Computed values

We ran DD-r2SCAN on As on Si's site next to Cl on C's site in 4H-SiC (P63mc) (on the hexagonal site of C and the hexagonal site of Si, net spin 0 μB at charge 0 and 1 μB at charge -1) (remark: a lower electronic state was found; depends on the cell's size; such values missed their lab check) and found that its emission width at 0 K (hole capture at charge -1) is 0.43 eV.
We ran HISS on B on Si's site next to C on N's site in β-Si3N4 (P63/m) (on the N site with 3 Si neighbours at a mean 1.73 Å, net spin 1 μB at charge +1 and 0 μB at charge 0) (remark: such values missed their lab check) and found that its emission width at 0 K (electron capture at charge +1) is 0.49 eV.
When nitrogen on the boron site in hexagonal boron nitride (net spin 0 μB at charge +2 and 1 μB at charge +1) is calculated with DD-r2SCAN (remark: such values missed their lab check), the emission width at 0 K (electron capture at charge +2) is 0.65 eV.
When a silicon-vacancy complex in diamond (carbon) (net spin 1 μB at charge +1 and 2 μB at charge 0) is calculated with DFT-HSE06 (remark: such values missed their lab check), the emission width at 0 K (electron capture at charge +1) is 0.15 eV.
When substitutional iridium on the gallium site in monoclinic gallium oxide (on the Ga site with 6 O neighbours at a mean 2.00 Å, net spin 1 μB at charge +1 and 0 μB at charge 0) is calculated with DFT-HSE06 (remark: such values missed their lab check), the emission width at 0 K (electron capture at charge +1) is 0.52 eV.
When C on Si's site next to a vacancy of O in alpha-quartz SiO2 (P3221) (net spin 0 μB at charge 0 and 1 μB at charge -1, in a metastable form at charge 0) is calculated with HISS (remark: it has rearranged away from the named sites; such values missed their lab check), the emission width at 0 K (electron capture at charge 0) is 0.70 eV and the emission width at 0 K (hole capture at charge -1) is 0.70 eV.
We ran HISS on substitutional vanadium on the silicon site in orthorhombic disilicon dinitride oxide (Si2N2O) (Cmc21, #36) (net spin 2 μB at charge -1 and 3 μB at charge -2) (remark: such values missed their lab check) and found that its emission width at 0 K (hole capture at charge -2) is 0.63 eV.
We ran DD-r2SCAN on substitutional iridium on the titanium site in tetragonal strontium titanate (I4/mcm, #140) (net spin 1 μB at charge 0 and 0 μB at charge -1) (remark: depends on the cell's size; may include a distortion of the host itself; such values missed their lab check) and found that its emission width at 0 K (electron capture at charge 0) is 0.52 eV.
When Sb on Hf's site in HfZrO4 (Pc) (net spin 0 μB at charge -3 and 1 μB at charge -4, in a metastable form at charge -4) is calculated with HISS (remark: one charge is never the lowest (negative U); the same atoms are lower as another defect; the host also self-traps holes; such values missed their lab check), the emission width at 0 K (hole capture at charge -4) is 0.55 eV.
When Au on Si's site next to Ga on Si's site in diamond cubic Si (Fd-3m) (net spin 2 μB at charge 0 and 1 μB at charge -1) is calculated with HISS (remark: the spin is unsure; such values missed their lab check), the emission width at 0 K (electron capture at charge 0) is 0.12 eV and the emission width at 0 K (hole capture at charge -1) is 0.12 eV.
We ran DFT-HSE06 on the gallium vacancy neighboring substitutional germanium on the gallium site in wurtzite gallium nitride (net spin 3 μB at charge +1 and 2 μB at charge 0) (remark: the spin is unsure; such values missed their lab check) and found that its emission width at 0 K (electron capture at charge +1) is 0.31 eV.
When substitutional vanadium on the aluminum site in wurtzite aluminum nitride (net spin 2 μB at charge 0 and 3 μB at charge -1) is calculated with DFT-HSE06 (remark: such values missed their lab check), the emission width at 0 K (hole capture at charge -1) is 0.62 eV.
When In on Zn's site next to a vacancy of Zn in wurtzite ZnO (P63mc) (net spin 1 μB at charge 0 and 0 μB at charge -1) is calculated with HISS (remark: such values missed their lab check), the emission width at 0 K (electron capture at charge 0) is 0.49 eV.
We ran DFT-r2SCAN on substitutional platinum on the indium site in ZB indium phosphide (net spin 2 μB at charge +1 and 3 μB at charge 0) (remark: the spin is unsure; such values missed their lab check) and found that its emission width at 0 K (electron capture at charge +1) is 0.11 eV.
We ran HISS on the oxygen vacancy neighboring substitutional fluorine on the oxygen site in corundum (alumina) (net spin 1 μB at charge +2 and 0 μB at charge +1) (remark: the pair isn't bound at some charges; such values missed their lab check) and found that its emission width at 0 K (electron capture at charge +2) is 0.77 eV and its emission width at 0 K (hole capture at charge +1) is 0.81 eV.
When substitutional carbon on the oxygen site in A-lanthanum oxide (net spin 1 μB at charge -1 and 0 μB at charge -2) is calculated with DD-r2SCAN (remark: such values missed their lab check), the emission width at 0 K (electron capture at charge -1) is 0.42 eV.
When substitutional selenium on the oxygen site in monoclinic zirconia (on the O site with 3 Zr neighbours at a mean 2.09 Å, net spin 1 μB at charge +3 and 0 μB at charge +2) is calculated with DD-r2SCAN (remark: it has rearranged away from the named sites; one charge is never the lowest (negative U); the host also self-traps holes; such values missed their lab check), the emission width at 0 K (hole capture at charge +2) is 0.49 eV.